r2SCAN+rVV10 predicts that an Ag substitutional on Cu (AgCu) in SrNiCuSi [P-6m2] (1/8 substitution) has a density of states within about 0.4 eV of the Fermi energy of 0.463 states/eV per atom.

HISS+SOC predicts that a (110) slab of CaZnTeO5 [C2/c] (10.1 Å thick film) has an ionization energy of 7.89 eV.

DFT (PBEsol) gives HfZr2TiO8 [Imm2] a one-third of the trace of the high-frequency dielectric tensor of 5.650 and an orientationally averaged refractive index in the long-wavelength limit of 2.377.

hybrid DFT (HSE06) predicts that InGaS2 [C2/c] has a computed Eg of 1.42 eV.

DFT (r2SCAN) predicts that AuAlS2 [R-3m] has a hole conductivity effective mass (directional harmonic mean) of 0.624 m_0.

hybrid DFT (HSE06) gives Cs5CuO2Te [P4/mmm] a computed largest gap near EF of 1.934 eV and a computed ε(lowest unoccupied) − ε(highest occupied) of 1.934 eV.

DFT (r2SCAN) predicts that the (001) surface of TaRh2 [I41/amd] (6.0 Å film) has a density of states within about 0.2 eV of the Fermi energy of 0.536 states/eV per atom.

SCAN+rVV10 gives Mg substituting for Si (site 3 of 3) in 6H-SiC [P63mc] (1 in 24) (remark: doubtful: it includes the strain energy of another functional's geometry) an energy of substitution of 4.14 eV.